Crystal; Symmetry; Case; Method; Result
(21-31) Fe3YSi2 surface; P6/mmm; -; r2SCAN meta-GGA; surface energy per unit area 1.98 J/m2
(001) Mo7C6 surface; Imm2; slab: large; RPBE; "energy of hydrogen adsorption with the revised Perdew–Burke–Ernzerhof (RPBE) functional -0.25 eV; *CO adsorption energy ΔE from RPBE -0.92 eV; E_ads(H) − E_ads(CO) (RPBE) 0.67 eV"